Simulation summary

MnFe5 (Cmmm) was studied in r2SCAN, where its Bader volume averaged over Mn sites equals 11.9 Å3 and its Bader volume averaged over Fe sites equals 12.4 Å3.

K2UI2Br4 (C2/m) was studied in r²SCAN+U, where its energy above the hull (EAH) equals 15 meV/atom and its crystal density equals 4.08 g/cm³.

Within r2SCAN, LiTl2InCl6 (Fm-3m) is found to have an E<sub>g</sub> (r2SCAN, no SOC) of 3.66 eV.

Within r2SCAN, orthorhombic VRh<sub>4</sub>Pt (Cmmm, No. 65) is found to have a reflectance (λ = 450 nm) of 75 %, a reflectance (λ = 550 nm) of 75 %, a reflectance (λ = 633 nm) of 76 % and a reflectance (λ = 650 nm) of 77 %.

Within r2SCAN, Ag3 Mg2 Se6 U1 (C2/m, no. 12) is found to have an absolute local spin moment on U including SOC of 1.32 μ_B.

Mn2PdAu (Pmmm) was studied in r2SCAN, where its maximum integrated spin magnetization within an atomic sphere equals 4.14 μ_B.

HfAuSi (C2/m) was studied in r2SCAN, where its bulk elastic modulus equals 164 GPa.

SrScO(AsO4) (C2/c) was studied in r2SCAN, where its average electron effective mass equals 0.53 mₑ.

Within r²SCAN+rVV10, trigonal K<sub>3</sub>AtBr<sub>2</sub> (P-3m1, No. 164) is found to have a m*<sub>DOS</sub> (electrons) of 0.34 mₑ, an effective density of states at the conduction band edge at 300 K of 5e+18 cm⁻³, an energy separation to the next conduction band of 1.35 eV, an effective mass of a hole (m*<sub>h</sub>) of 2.2 mₑ, a hole DOS effective mass of 4.7 mₑ and an effective DOS N<sub>v</sub> (T = 300 K) of 2.5e+20 cm⁻³.

Within r2SCAN, Mn2Rh6B (Fm-3m) is found to have a shear modulus μ of 94.1 GPa, a Young's modulus (Y) of 246 GPa, a Poisson coefficient of 0.31, a crystal density of 10.2 g/cm³, a bulk modulus of 215 GPa and a universal anisotropy of 0.06.

Within r²SCAN+rVV10, rhombohedral Tl<sub>2</sub>PbHgCl<sub>6</sub> (R3, No. 146) is found to have an electron effective mass in the ab plane of 0.44 mₑ and a c-axis electron effective mass of 0.54 mₑ.

tetragonal CaPtSn<sub>3</sub> (I4mm, No. 107) was studied in r2SCAN, where its reflectance (λ = 450 nm) equals 60 %, its reflectance (λ = 550 nm) equals 58 %, its reflectance (λ = 633 nm) equals 57 % and its reflectance (λ = 650 nm) equals 56 %.

Within r2SCAN, hexagonal Hf<sub>9</sub>W<sub>4</sub>Se (P6<sub>3</sub>/mmc, No. 194) is found to have an electric field gradient V<sub>zz</sub> at Se of -6.51 ×10²¹ V/m² and a η of the EFG at Se of 0.00.

orthorhombic Hf<sub>2</sub>ZrCo<sub>3</sub> (Cmmm, No. 65) was studied in r2SCAN, where its electronic DOS at the Fermi energy equals 0.43 per eV per atom.

Within r2SCAN, LaPtGa2Al4 (P4/mmm) is found to have a lanthanum 5d occupation number per atom of 2.2, a La 5d-band center vs. E<sub>F</sub> (occupied states) of -2.67 eV, a lanthanum 4f occupation number per atom of 0.2, a La 4f-band center vs. E<sub>F</sub> (occupied states) of -1.47 eV, a platinum 5d occupation number per atom of 9.0 and a Pt 5d-band center vs. E<sub>F</sub> (occupied states) of -4.76 eV.

Within r²SCAN + SOC, AuInSe2 (C2) is found to have a valence-band spin splitting Δ<sub>v</sub> of 170 meV and a spin-orbit-induced spin splitting in the conduction band of 59 meV.

Within r2SCAN, rhombohedral Mg<sub>2</sub>B (R3m, No. 160) is found to have a CIE L* of 94, an a* value of 0.00, a CIE b* of 0.00 and a CIELAB chroma C* of 0.00.

Within r2SCAN, tetragonal Hf<sub>4</sub>Mn (I4/m, No. 87) is found to have a 16 component of the elastic stiffness tensor in Voigt notation of 31.3 GPa.

Within r²SCAN+rVV10, orthorhombic BaGa<sub>2</sub>Se<sub>2</sub>S<sub>2</sub> (Cccm, No. 66) is found to have a barium 5p occupation number per atom of 6.0, an occupied Ba 5p band center relative to the valence band maximum of -12.03 eV, a gallium 4s occupation number per atom of 1.0, an occupied Ga 4s band center relative to the valence band maximum of -6.80 eV, a gallium 4p occupation number per atom of 1.7 and a selenium 4p occupation number per atom of 4.7.

monoclinic titanium(III) oxide (C2/m, No. 12) was studied in r²SCAN+U shifted to the HSE06 gap, where its refractive index n for 589 nm light polarised almost normal to the a–b plane equals 2.40, its refractive index n at 13° from [010] (λ = 589 nm) equals 2.49 and its index of refraction at 14° to the a-axis for a wavelength of 589 nm equals 2.52.

orthorhombic Fe<sub>3</sub>Ni<sub>3</sub>Ir<sub>2</sub> (Immm, No. 71) was studied in r2SCAN, where its intraband plasma frequency equals 3.77 eV, its rms Fermi velocity ⟨v_F²⟩^(1/2) equals 2.68 ×10⁵ m/s, its λ × ρ<sub>0</sub> equals 10.6 ×10⁻¹⁶ Ω m², its ħω_p,min equals 1.89 eV, its Drude plasma energy (maximum over directions) equals 4.45 eV and its figure of merit ρλ along the optimal transport axis equals 7.74 ×10⁻¹⁶ Ω m².

Within HSE06, rhombohedral NiSO<sub>3</sub>·6H<sub>2</sub>O (R3, No. 146) is found to have a theoretical band gap of 5.68 eV.

Within r²SCAN+U, Cs3Pu4Cl12 (Im-3) is found to have a magnetic moment at the Pu site of 5.32 μ_B.

trigonal SrHf(AsO<sub>4</sub>)<sub>2</sub> (P-3, No. 147) was studied in r²SCAN + SOC, where its valence-band spin splitting Δ<sub>v</sub> equals 0.00 meV, its k-linear spin-splitting coefficient of the valence band equals 0.00 eV Å, its spin-orbit-induced spin splitting in the conduction band equals 0.00 meV and its spin-splitting coefficient α for conduction electrons equals 0.00 eV Å.